Calculated properties

Compound, Symmetry, Case, Method, Remark, Result
KScRu2O6, Imm2, -, hybrid DFT (HSE06), -, electronic density of states near the Fermi level (within about 0.2 eV) 0.205 states/eV per atom; DOS spin polarization near E_F -100 %; largest on-site spin moment 1.203 Bohr magnetons
CaNi3CuB, P6/mmm, "Ag replacing Cu, 1 in 6", PET-OMat-S (machine-learned potential), -, energy of substitution 0.22 eV
Ta6Nb5, C2/m, "(100) surface, 5.9 Å film", DFT (r2SCAN), -, electronic density of states near the Fermi level (within about 0.2 eV) 1.198 states/eV per atom
Zr2VSe6, R-3, -, HSE12s, -, magnetic moment 0.19 Bohr magnetons per atom
Mg7CuSi4, Cm, middle pair, DFT-PBEsol, -, electronic density of states near the Fermi level (within about 0.4 eV) 0.293 states/eV per atom
Sr5Ga2Al3Sn, P-6m2, "neutral Al antisite on the Ga site, 33-atom cell, from the pure elements", hybrid DFT (HSE06), doubtful: it includes the strain energy of another functional's geometry, formation energy 0.49 eV
CaAuZn3, C2/c, "neutral Ca vacancy, 30-atom cell", r2SCAN+SOC, -, electronic density of states near the Fermi level (within about 0.4 eV) 0.388 states/eV per atom
AuCu3In, Imma, "(001) surface, 6.4 Å film", DFT-PBEsol, -, electronic density of states near the Fermi level (within about 0.2 eV) 0.299 states/eV per atom
TaRuO4, I4_1md, -, r2SCAN+rVV10, -, mean atomic volume 11.1 Å³/atom
BaLa2O4, Fd-3m, "Sr replacing Ba, 1 in 4", hybrid DFT (HSE06), doubtful: it includes the strain energy of another functional's geometry, energy of substitution 0.04 eV
Sc6Ge2PTe3, C2/m, "(010) slab, 17.7 Å film", DFT (r2SCAN), -, vacuum work function 3.99 eV
CoPt, -, "(10-10) film, about 9 Å thick, with Pd for the outermost Pt", DFT-PBEsol, -, average distance from each atom to its closest neighbor 2.467 Å; thickness between the outermost atoms 7.354 Å; distance from a substituent to the closest unsubstituted atom of the slab 2.565 Å
V2WGe6, C222, -, DFT (r2SCAN), -, mean atomic volume 14.6 Å³/atom
Ir4MgCd2Si, Amm2, -, MACE-MPA-0 (machine-learned potential), doubtful: it relaxed to a cell whose proportions differ from the given one's by over 8%, E_form -0.11 eV atom⁻¹
Mn2SnF6, P-31m, "neutral F vacancy, 27-atom cell", hybrid DFT (HSE06), -, average nearest-neighbor outward relaxation at the defect site 0.052 Å; maximum atomic displacement in the host lattice 0.462 Å
Ga5PAs2Sb2, Cm, -, DFT-PBEsol, -, E_form -0.22 eV atom⁻¹